Task: estimate the PBE0-D3(BJ)//ωB97X-D3(BJ) result for gaseous TaCl2(OMe)⁻ (doublet, anion of: dichloro(methoxo)tantalum).
Answer: ΔEel(doublet → quartet) 0.08 eV

Task: estimate the r2SCAN-D4//ωB97X-D3(BJ) result for gaseous FeCpH(CO)2⁺ (doublet, cation of: dicarbonyl(cyclopentadienyl)hydridoiron).
Answer: ΔEel(doublet → quartet) 0.81 eV